Simulation summary

Compound	System	Theory	Remark	Effective electron correlation energy, U_eff, of the defect in charge state +1 [eV]	Effective electron correlation energy, U_eff, of the defect in charge state 0 [eV]	Effective electron correlation energy, U_eff, of the defect in charge state -1 [eV]
interstitial C near the interface of SiO2 on the polar faces of 4H-SiC (model 3)	1.9 Å into the 4H-SiC from interface 1, the Si face, (0001), of 4H-SiC against SiO2, bonded to 1 C + 2 Si at charge +2, bonded to 4 Si at charge -2	r2SCAN	one site in one model; the defect moves or rebonds away from this site; its depth differs with its charge; the same calculation in HSE06 missed its lab check	0.61	0.70	0.99